Calculated properties

We ran PET-OMat-S (machine-learned potential) on NbIrCo [P63/mmc] (+2.4% uniaxial strain along [11-20]) and found that its lowest Γ-point phonon frequency excluding acoustic modes (imaginary reported as negative) is 84.43 1/cm.
We ran HSE on tetragonal IrNb [P4/mmm] (-1.5% [100] uniaxial strain, lateral dimensions fixed) and found that its near-Fermi-level density of states (DOS, window half-width ≈ 0.2 eV) is 0.657 states/eV per atom and its avg. Fermi velocity v<sub>F</sub> is 7.480 10⁵ m/s.
When orthorhombic Si<sub>3</sub>CSn<sub>2</sub> [Imm2] (under biaxial strain of -0.75% in the (100) plane) is calculated with HSE, the volume is 20.3 Å³ per atom.
We ran GGA-PBEsol on tetragonal RuO<sub>2</sub> [P4<sub>2</sub>/mnm] and found that its lowest Γ-point phonon frequency excluding acoustic modes (imaginary reported as negative) is 180.0 1/cm.
We ran SevenNet-0 (machine-learned potential) on tetragonal Al<sub>3</sub>NiCoRu [P4mm] and found that its volume is 12.5 Å³ per atom.
We ran GGA-PBEsol on tetragonal Al<sub>2</sub>CaTe<sub>4</sub> [P4/nbm] (under biaxial strain of +0.5% in the (001) plane) (remark: doubtful) and found that its ε<sub>s</sub> is 14.0.
When trigonal RuZrCl<sub>6</sub> [P31m] is calculated with rVV10, the lowest Γ-point phonon frequency excluding acoustic modes (imaginary reported as negative) is 61.79 1/cm.
We ran r2SCAN+SOC on hexagonal CuSe<sub>2</sub> [P6<sub>3</sub>/mmc] and found that its near-Fermi-level density of states (DOS, window half-width ≈ 0.2 eV) is 0.500 states/eV per atom.
We ran LDA+U on TiO2 [Pna21] (+2% uniaxial strain along [010], other dimensions held) and found that its elastic strain energy is 3.314 meV/atom and its applied uniaxial stress (σ > 0 for tension) is 2.167 GPa.
When tetragonal ZnRhHfSc [P4mm] is calculated with HSE, the theoretical band gap is 0.00 eV.
When monoclinic ordered Cd<sub>0.75</sub>Hg<sub>0.25</sub>S<sub>0.25</sub>Se<sub>0.75</sub> [Pm] is calculated with HISS, the theoretical band gap is 1.57 eV.
We ran r²SCAN on orthorhombic GaTa [Cmcm] and found that its lowest Γ-point phonon frequency excluding acoustic modes (imaginary reported as negative) is 79.58 1/cm, its electron-phonon interaction constant lambda is 0.239 and its conduction-electron mean free path at room temperature is 13.96 nm.
We ran PET-OMat-S+D3(BJ) (machine-learned potential) on monoclinic C<sub>2</sub>H<sub>3</sub>AgClN [P2<sub>1</sub>/m] (at 1.5 GPa) and found that its volume is 12.1 Å³ per atom.
When BiSbTe2S [P2/m] is calculated with MGGAC, the directional harmonic mean hole mass ⟨1/m<sub>h</sub>*⟩⁻¹ is 0.196 m₀.
We ran BEEF-vdW on hexagonal ZnTe [P6<sub>4</sub>22] ((11-20) biaxial strain, ε<sub>∥</sub> = +2.4%, ε<sub>⊥</sub> = 0) and found that its elastic strain energy is 9.291 meV/atom and its average of the two in-plane principal stresses (tension taken as positive) is 2.256 GPa.
When MoRuIrO6 [P3m1] (-0.5% biaxial strain in the (0001) plane) is calculated with GGA-PBEsol, the volume is 9.5 Å³ per atom.